Calculated properties

GaAs₁₋ₓSbₓ (x = 0.25)/Al₀.₂₅Ga₀.₇₅As₀.₉₃₇₅Sb₀.₀₆₂₅ heterojunction, coherently strained to (001)-oriented AlAs₀.₈₇₅Sb₀.₁₂₅ by HSE06 + spin-orbit coupling => conduction-band offset (Al₀.₂₅Ga₀.₇₅As₀.₉₃₇₅Sb₀.₀₆₂₅ minus GaAs₀.₇₅Sb₀.₂₅) 0.152 eV, valence-band offset (GaAs₀.₇₅Sb₀.₂₅ minus Al₀.₂₅Ga₀.₇₅As₀.₉₃₇₅Sb₀.₀₆₂₅) 0.329 eV, calculated band gap Eg of GaAs₀.₇₅Sb₀.₂₅ 0.887 eV, calculated band gap Eg of Al₀.₂₅Ga₀.₇₅As₀.₉₃₇₅Sb₀.₀₆₂₅ 1.37 eV